Simulation summary

SrCaGe (Pnma), (100) surface plane, 8.2 Å thick film by GGA-PBE => calculated band-gap energy 0.00 eV
α-lithium metaaluminate by PW91 => calculated band-gap energy 6.16 eV
Al4InGaTe2Se4, two-dimensional (2D) nanosheet by HSE06@PBE => calculated band-gap energy 2.43 eV
ordered GeSe1.5S0.5 (C2) by GGA-PBE => calculated band-gap energy 1.52 eV
AlGa2B3P6 (Cm) by r²SCAN => calculated band-gap energy 0.77 eV
antifluorite Li2Te (Fm-3m), (311) surface, 11.8 Å film by HSE06@PBE => calculated band-gap energy 2.96 eV
Pt5NiSi3 (Amm2), (010) surface plane, 22.5 Å thick film by GGA-PBEsol => calculated band-gap energy 0.00 eV
Li2F (P-3m1), (11-20) surface plane, 7.2 Å thick film by RPBE => calculated band-gap energy 0.00 eV
Al2InGa9Se12 (P31m) by DFT-LDA => calculated band-gap energy 0.77 eV
TiPdSi2 (Pmn2_1), (100) surface plane, 3.9 Å thick film by GGA-PBE => calculated band-gap energy 0.00 eV
SiO2 (C2221) by HSE06@PBE => calculated band-gap energy 7.52 eV [lab value: SiO2 (amorphous, fused silica): band gap = 9.0 eV (298 K)]
Ga (Cmce) by RPBE => calculated band-gap energy 0.00 eV [lab value: band gap = 0 eV (a metal, no gap)]
face-centered cubic metallic lithium, (110) surface plane, 10.7 Å thick film by DFT-LDA => calculated band-gap energy 0.00 eV [lab value: bulk Li (bcc, Im-3m): band gap = 0 eV (a metal, no gap)]
Y4O4TeSe (Cmmm) by GGA-PBE => calculated band-gap energy 1.60 eV
As2Si3O9 (P6_3/m) by HSE => calculated band-gap energy 6.35 eV
ScTaRuFe (P4mm), (110) surface plane, 4.4 Å thick film by GGA-PBEsol => calculated band-gap energy 0.00 eV
SnGe2Se2Te (P3m1), (11-20) surface plane, 4.2 Å thick film by optB88-vdW => calculated band-gap energy 1.03 eV
Ga2S2Se (Cc) by r2SCAN+D4 => calculated band-gap energy 1.59 eV
Mg5Ge (R32), (10-10) surface, 4.7 Å film by GGA-PBE => calculated band-gap energy 0.00 eV
ZnPt (P2_13), (001) surface plane, 9.7 Å thick film by GGA-PBE => calculated band-gap energy 0.00 eV
ordered W0.5Mo0.5O3 (Pmn2_1), two-dimensional (2D) nanosheet, thickness of 2 layers by GGA-PBE => calculated band-gap energy 1.19 eV
LaYB6C6 (R3m) by optB88-vdW => calculated band-gap energy 0.00 eV
Ge5Si (Imm2), (010) surface plane, 6.0 Å slab, dangling bonds saturated with H by HSE06@PBE => calculated band-gap energy 1.88 eV
GaAl3PSb2As (Pm) by PBE0 (remark: doubtful: the k-points may have missed a band edge, or a crossing of bands) => calculated band-gap energy 2.23 eV